## SiO2(101) (α-cristobalite, 4.9 single silanols/nm²), band of the O-O stretch of OH bonded to Hf and O (one mode per cell) at the reacting site after the step O-HfCl3* + H2O2 → O-HfCl2(OOH)* + HCl (earlier: HfCl4 binds at O-H and loses Cl as HCl), supercell cross-section 1.6 nm²
r2SCAN+rVV10 results
remark: not checked against measurements; the product may have lower forms
surface-normal component of the infrared intensity per cell: 2.1 km/mol

## bare ruthenium (0001) substrate, band of the umbrella of CH3 bonded to N (one mode per cell) at the reacting site after the step NMe2* → NMe* + CH3* (earlier: NMe2 is adsorbed alone), supercell cross-section 1.0 nm²
rev-vdW-DF2 results
remark: not checked against measurements; the product may have lower forms
surface-normal component of the infrared intensity per cell: 2.7 km/mol